rhombohedral CoCrO₃ [R3̄] by r2SCAN+U → hole mass (in the ab plane) 6.6 m_e, hole mass (along c) 3.8 m_e
triclinic C₁₆H₁₆FN₃O₄ [P1̄] by r2SCAN+rVV10 → mean Bader basin volume (C) 9.1 Å³, mean Bader basin volume (H) 5.5 Å³, mean Bader basin volume (O) 15.5 Å³, mean Bader basin volume (N) 15.3 Å³, mean Bader basin volume (F) 15.6 Å³
C20H18N2O8 [P-1] by r2SCAN+rVV10 shifted to the HSE06 gap → refractive index at long wavelengths 1.81, electronic permittivity 3.29, refractive index at 589 nm 1.89, birefringence at long wavelengths 0.646, birefringence at 589 nm 0.774, Abbe number 13
MgCd2As2 [P-3m1] by DFT-r2SCAN → r2SCAN gap without the coupling 0.38 eV
monoclinic CsMoO(P₂O₇) [P2₁/c] by r2SCAN+U → bulk modulus 38 GPa
γ-TiCu by DFT-r2SCAN (remark: metallic, and in good metals electrons carry most of the heat) → electronic thermal conductivity by Wiedemann Franz at 300 K 39 W/(m K), bulk over shear modulus 2.16, longitudinal sound speed 5.98 km/s, transverse sound speed 3.20 km/s, mean sound speed 3.57 km/s, Debye temperature 440 K, minimum lattice thermal conductivity 1.2 W/(m K); vs measured: Cu0.5Ti0.5 (alloy, amorphous): Debye temperature = 326 K (calorimetric, melt-spun ribbon, from low-temperature T^3 term, pulse calorimetry)
tavorite-type LiNi(SO₄)F by r2SCAN+U → mean Bader basin volume (Li) 3.3 Å³, mean Bader basin volume (Ni) 8.8 Å³, mean Bader basin volume (S) 3.4 Å³, mean Bader basin volume (O) 14.5 Å³, mean Bader basin volume (F) 13.1 Å³
monoclinic VF₅ [P2₁] by r2SCAN + SOC → valence spin splitting 1 meV, conduction spin splitting 0.00 meV
tetragonal SrAu₉Zn₂ [I4₁/amd] by DFT-r2SCAN → reflectance (450 nm) 51 %, reflectance (550 nm) 79 %, reflectance (633 nm) 84 %, reflectance (650 nm) 84 %
trigonal La₂Ga₆Sn [P3̄m1] by DFT-r2SCAN → field gradient Vzz (La) -1.65 ×10²¹ V/m², field gradient's asymmetry (La) 0.00, quadrupole coupling size (La) 8.21 MHz, highest NQR line (La) 1.76 MHz, field gradient Vzz (Ga) 5.18 ×10²¹ V/m², field gradient's asymmetry (Ga) 0.68
HfNBr [Pmmn] by r2SCAN+rVV10 → field gradient Vzz (Hf) 25.0 ×10²¹ V/m², field gradient's asymmetry (Hf) 0.53, quadrupole coupling size (Hf) 2038 MHz, highest NQR line (Hf) 424 MHz, field gradient Vzz (N) 0.68 ×10²¹ V/m², field gradient's asymmetry (N) 0.93
rhombohedral K₄Y₃NpSe₈ [R3̄m] by r2SCAN+rVV10 → energy above hull 2 meV/atom, cohesive energy 4.70 eV/atom, density 4.62 g/cm³, formation energy with spin-orbit coupling -1.981 eV/atom
orthorhombic Y₃Zn₃Ga₈ [Immm] by DFT-r2SCAN → reflectance (450 nm) 62 %, reflectance (550 nm) 60 %, reflectance (633 nm) 60 %, reflectance (650 nm) 60 %
hexagonal Sc₃CuGa₃Ge₂ [P6̄2m] by DFT-r2SCAN → mean Bader charge (Sc) 1.50 e, mean Bader charge (Cu) -0.74 e, mean Bader charge (Ga) -0.27 e, mean Bader charge (Ge) -1.48 e
orthorhombic Y₂Se [Cmcm] by r2SCAN+rVV10 → absorption of a small sphere in water (400 to 700 nm) 21 μm²/μm³, absorption of a small sphere in water (700 to 1350 nm) 8.4 μm²/μm³
orthorhombic Rb₂NaVSe₄ [Fddd] by r2SCAN+rVV10 → field gradient Vzz (Se) 4.58 ×10²¹ V/m², field gradient's asymmetry (Se) 0.20
rhombohedral Na₂Ca(CO₃)₂ [R3̄] by r2SCAN + SOC → valence spin splitting 0.00 meV, valence spin splitting coefficient α 0.00 eV Å, conduction spin splitting 0.00 meV, conduction spin splitting coefficient α 0.00 eV Å
monoclinic MnFeSi₂ [P2₁] by DFT-r2SCAN → site moments (Mn) 1.99 μB, site moments (Fe) 1.48 μB
cubic PtBe₅ [F4̄3m] by DFT-r2SCAN → electrons per atom (filled shells, Pt 5d) 8.7, band centre from the valence band top (filled shells, Pt 5d) -5.19 eV
Er3CuSnS7 [P63] by DFT-r2SCAN (remark: 4f levels left out) → energy above hull 31 meV/atom, density 6.02 g/cm³, formation energy with spin-orbit coupling -1.639 eV/atom
monoclinic MgZnGa [C2/m] by DFT-r2SCAN → reflectance (450 nm) 77 %, reflectance (550 nm) 73 %, reflectance (633 nm) 70 %, reflectance (650 nm) 69 %
monoclinic KFe₄HC₁₃O₁₃ [Cc] by r2SCAN+rVV10 shifted to the HSE06 gap → refractive index at long wavelengths 2.02, electronic permittivity 4.06, refractive index at 589 nm 2.15, birefringence at long wavelengths 0.126, birefringence at 589 nm 0.221, onset of direct absorption at 1 per μm 2.70 eV
tetragonal Sm₁₀S₁₉ [P4₂/n] by DFT-r2SCAN → electrons per atom (filled shells, Sm 5d) 1.8, electrons per atom (filled shells, S 3p) 4.6, band centre from the valence band top (filled shells, S 3p) -2.80 eV
tetragonal LaSnSb₂ [P4/nmm] by r2SCAN+rVV10 → width of hyperbolic range 0.00 eV, mean interband ε2 from 800 to 2500 nm 35
triclinic Hf₂Zr₁₃ [P1̄] by DFT-r2SCAN → resistivity times mean free path along worst axis 24.6 ×10⁻¹⁶ Ω m²
Sn4Bi2P [R-3m] by r2SCAN+rVV10 → formation energy 0.07 eV/atom
hexagonal TmPtP [P6̄m2] by DFT-r2SCAN → electrons per atom (filled shells, Tm 5d) 2.1, band centre from the Fermi level (filled shells, Tm 5d) -3.35 eV, electrons per atom (filled shells, Pt 5d) 8.9, band centre from the Fermi level (filled shells, Pt 5d) -4.15 eV, electrons per atom (filled shells, P 3p) 3.8, band centre from the Fermi level (filled shells, P 3p) -4.28 eV
monoclinic ScZrCu₃ [C2/m] by DFT-r2SCAN → field gradient Vzz (Sc) -1.01 ×10²¹ V/m², field gradient's asymmetry (Sc) 0.66, quadrupole coupling size (Sc) 5.39 MHz, highest NQR line (Sc) 1.10 MHz, field gradient Vzz (Zr) 5.35 ×10²¹ V/m², field gradient's asymmetry (Zr) 0.57
orthorhombic Ag₇Zn₂Ga₂ [Imm2] by DFT-r2SCAN → elastic constant (C11) 142 GPa, elastic constant (C12) 91.6 GPa, elastic constant (C13) 65.0 GPa, elastic constant (C22) 101 GPa, elastic constant (C23) 90.7 GPa, elastic constant (C33) 134 GPa
La2RhPdZn [P21/m] by DFT-r2SCAN → interband ε2 (0.5 eV) 75, interband ε2 (0.75 eV) 50, interband ε2 (1 eV) 35, interband ε2 (1.25 eV) 25, interband ε2 (1.5 eV) 21, interband ε2 (2 eV) 17
FrNbCl6 [C2/c] by r2SCAN+rVV10 shifted to the HSE06 gap → refractive index at long wavelengths 2.01, electronic permittivity 4.05, refractive index at 589 nm 2.12, birefringence at long wavelengths 0.017, birefringence at 589 nm 0.026, Abbe number 11
rhombohedral RbLi₂BiCl₆ [R3̄] by r2SCAN+rVV10 → elastic constant (C15) 2.3 GPa